Calculated properties

Task: estimate the vdW-DF2 result for GaF3 adsorbed on bare Cu(111) (coverage 1.14 per nm², intact).
Answer: shortest bond length between an Ga atom of the adsorbate and an Cu atom of the surface 2.43 angstrom